DFT results

compound; space group; system; theory; remark; work function [eV]
iron mononitride (FeN); -; (110) film, ~9 Å thick, outermost Fe replaced by Al; DFT-PBE; -; 4.5
Ge2S3Se; -; As substituting for Se in a sheet, 1 in 6; PW91; doubtful; 5.4
hexagonal niobium disulphide (NbS2); P63mc, #186; sheet, thickness 1 layer; DFT (LDA); -; 5.5
monoclinic PtNiGe2; P21/m, #11; (010)-oriented surface, 7.3 Å slab; r²SCAN+rVV10; -; 4.8